Computed values

According to vdW-DF, Pd5InSe in P4/mmm has a density of states within about 0.4 eV of the Fermi level of 0.424 states/eV per atom.